Computed values

PBEsol+U run on Sr2ZnSeO6 (Fm-3m) finished: volume = 11.5 Å^3/atom
HSE12 run on BaIn4Ge2 (P42/mnm) finished: density of states within about 0.4 eV of the Fermi energy = 0.400 states/eV per atom
r2SCAN meta-GGA run on Nb2PtSi2 (P4/mbm), point defect V_Nb^0, 30-site supercell finished: mean radial displacement of the defect's first coordination shell (positive outward) = -0.040 Å, maximum host-atom displacement = 0.188 Å
SevenNet-l3i5 (machine-learned potential) run on In5AlAs3Sb3 (Amm2) finished: lowest optical phonon frequency at Γ (imaginary shown as negative) = 12.38 cm-1